{"formula": "CaPd3Ga2", "sg": "P6/mmm", "xc": "r2SCAN", "formation energy [eV per atom]": -0.81}
{"formula": "TlLaSe2", "sg": "P63/mmc", "xc": "r2SCAN+rVV10", "formation energy [eV per atom]": -1.64}
{"formula": "NiGe2P3", "sg": "Imm2", "xc": "r2SCAN", "formation energy [eV per atom]": -0.20}
{"formula": "CsLiSi2O5", "sg": "P21", "xc": "r2SCAN", "formation energy [eV per atom]": -2.80}
{"formula": "Ir2FeHf3", "sg": "Cmmm", "xc": "r2SCAN", "formation energy [eV per atom]": -0.74}
{"formula": "Ga4Rh3NiCa2", "sg": "P-4m2", "xc": "r2SCAN", "formation energy [eV per atom]": -0.68}
{"formula": "SrTi4O8", "sg": "C2/m", "xc": "r2SCAN+U", "formation energy [eV per atom]": -3.22}
{"formula": "NpMnRbS4", "sg": "P2_1/m", "xc": "r2SCAN+rVV10", "formation energy [eV per atom]": -1.41}